DFT results

Task: estimate the r²SCAN result for ordered Hf0.75Zr0.25PdGe (space group Cm).
Answer: mean bond length at the Zr site for 14-fold coordination 3.044 angstrom and mean bond length at the Hf site for 14-fold coordination 3.036 angstrom